With r2SCAN+SOC, we obtain for the (110) face of tetragonal Ru3RhAl4 (space group #123) (film thickness 6.3 Å) an electron work function of 4.75 eV.
Calculations on the (110) surface of RhPt5Pd4 (space group P4/mmm) (7.8 Å film) with r2SCAN meta-GGA yield an electron work function of 5.33 eV.